DFT results

Formula & Case & Theory & Remark & Number of Bader electrons that the electrode gains from the defect & Bader charge of the B atom [e] \\
\hline
TiN(001)/a-Al₂O₃/TiN(001) stack with 5.2 excess O nm⁻² and an interstitial B & 2.5 Å from the electrode's outer plane at interface 1, 8.6×10¹³ per cm² & GGA-PBEsol & one site in one model & 0.96 & 2.35 \\